DFT results

PBEsol gives the (100) surface of SrFeO2Cl (space group C2/m) (9.5 Å film) (remark: not the ground state) a surface formation energy of 0.51 J/m².
PBEsol gives the (010) face of Ag₂NiGaF₈ (space group Cmmm) (7.4 Å thin film) (remark: doubtful) a surface formation energy of 0.13 J/m².
HISS predicts that the (110) face of ordered Hf₀.₅Zr₂.₅In₂ (space group P4/mmm) (6.6 Å thin film) (remark: doubtful: it includes the strain energy of another functional's geometry) has a surface formation energy of 1.60 J/m².
r2SCAN+rVV10 gives the (11-20) face of LiYbPb (space group P-6m2) (9.7 Å thin film) a surface formation energy of 0.99 J/m².